DFT results

When Sc on Hf's site next to interstitial Li in monoclinic HfO2 (P21/c) (charge +1, spin 1/2, about C1 symmetry, nucleus: O with 3 Hf at 2.03 to 2.18 Å, 2.79 Å from the atom with the most spin) is calculated with DD-PBE0 on HSE06 geometries, the isotropic ¹⁷O hyperfine coupling a is -6.39 MHz, the axial ¹⁷O hyperfine coupling b (A∥ = a + 2b) is -6.68 MHz and the net spin on the atom (in its Voronoi cell) is 0.037 electrons.
We ran HSE06 on Cl on O's site next to Ge on Al's site in α-Al2O3 (R-3c) (charge +1, spin 1/2, about C1 symmetry, nucleus: O with 1 Ge at 1.83 Å and 3 Al at 1.85 to 2.02 Å, 1.83 Å from the atom with the most spin) (remark: this charge is never the stable one) and found that its isotropic ¹⁷O hyperfine coupling a is -110 MHz, its axial ¹⁷O hyperfine coupling b (A∥ = a + 2b) is -19.3 MHz, its net spin on the atom (in its Voronoi cell) is 0.108 electrons, its net s spin on the atom (in its PAW sphere) is 0.012 electrons and its net p spin on the atom (in its PAW sphere) is 0.088 electrons.
When the Y-Ga pair (Y_Hf–Ga_Hf) in HfZrO4 (Pc, #7) (polar orthorhombic phase, Hf and Zr in alternate (001) planes, charge -1, spin 1/2, about C1 symmetry, nucleus: O with 1 Hf at 2.05 Å, 1 Ga at 2.10 Å, 1 Zr at 2.19 Å and 1 O at 2.33 Å, 2.33 Å from the atom with the most spin) is calculated with r²SCAN on HSE06 geometries (remark: a lower, rearranged state exists; in a test radical the isotropic part was over 25% off the all-electron value), the isotropic ¹⁷O hyperfine coupling a is -63.3 MHz and the axial ¹⁷O hyperfine coupling b (A∥ = a + 2b) is -48.9 MHz.
We ran DD-PBE0 on HSE06 geometries on Cl on O's site next to Ga on Zr's site in monoclinic ZrO2 (P21/c) (charge +1, spin 1/2, on the O site with 3 Zr at a mean 2.09 Å, about C1 symmetry, nucleus: O with 1 Ga at 2.07 Å and 3 Zr at 2.26 to 2.30 Å, 2.63 Å from the atom with the most spin) (remark: this charge is never the stable one) and found that its isotropic ¹⁷O hyperfine coupling a is -1.37 MHz, its axial ¹⁷O hyperfine coupling b (A∥ = a + 2b) is -3.83 MHz, its quadrupole coupling eQVzz/h of ¹⁷O is -2.42 MHz and its net spin on the atom (in its Voronoi cell) is 0.020 electrons.
We ran HSE06 on Fe on Mg's site in MgO (Fm-3m) (charge 0, spin 2, about C2h symmetry, nucleus: O with 5 Mg at 2.06 to 2.10 Å and 1 Fe at 2.15 Å, 2.15 Å from the atom with the most spin, mean of 4 alike) and found that its isotropic ¹⁷O hyperfine coupling a is -9.64 MHz, its axial ¹⁷O hyperfine coupling b (A∥ = a + 2b) is -1.87 MHz, its quadrupole coupling eQVzz/h of ¹⁷O is -0.73 MHz, its field-gradient asymmetry η is 0.72, its net spin on the atom (in its Voronoi cell) is 0.046 electrons and its net s spin on the atom (in its PAW sphere) is 0.004 electrons.